{"compound": "In-Ga-Zn oxide (amorphous, 4:2:3 metal atomic ratio)", "system": "O atom (bonded to 2 In and 1 Ga at 1.87 to 2.09 Å), quenched structure 4, no defects", "method": "r2SCAN meta-GGA", "remark": "such values missed their lab check; a learned potential made the glass", "¹⁷O quadrupolar coupling constant C_Q [MHz]": 5.03, "asymmetry parameter η of the electric field gradient tensor": 0.25}